Compound, Space group, Case, Theory, Result
orthorhombic Ba-Ca-Sn compound BaCa2Sn, Cmcm, -, r²SCAN+SOC, density of states within about 0.2 eV of the Fermi energy 0.355 states/eV per atom
orthorhombic ordered Cs0.5Rb0.5Li2As, Pmm2, "point defect Mg_Li (site 1 of 2), 1 in 16", r2SCAN meta-GGA, cell parameter a 4.465 angstrom; b-axis length 7.089 angstrom; lattice parameter c 6.783 angstrom; average distance from the dopant site to its 6 nearest neighbors 2.699 angstrom; per-atom volume change ΔV/V0 3.211 %
monoclinic lutetium bismuth oxide LuBiO4, P2/c, -, DFT (PBEsol), G_VRH 27.50 GPa; E_VRH 77.50 GPa; isotropic Poisson ratio (VRH) 0.409; polycrystalline longitudinal sound velocity 4.252 km/s; polycrystalline transverse sound velocity 1.666 km/s
Sn4S6SeTe, R3m, -, DFT (PBEsol), formation energy from the elements -0.38 eV per atom
orthorhombic Zr2BN, Cmcm, "(001) surface plane, 12.7 Å film", r²SCAN+rVV10, density of states within about 0.2 eV of the Fermi energy 0.346 states/eV per atom
monoclinic ordered PtS1.5Se0.5, Cm, -, HSE06+D3, calculated bandgap energy 0.97 eV
tetragonal Co-Ni-Cu compound Co3NiCu3, I4mm, "(100) surface plane, 5.0 Å film", DFT (PBEsol), electron work function 4.71 eV
tetragonal zirconium niobium oxide ZrNbO4, I41md, "(110) surface plane, 9.6 Å film", r2SCAN meta-GGA, nearest-neighbor distance averaged over all atoms 1.956 angstrom; slab thickness d between the centres of the outermost atoms 9.303 angstrom; minimum atomic pair distance r_min 1.864 angstrom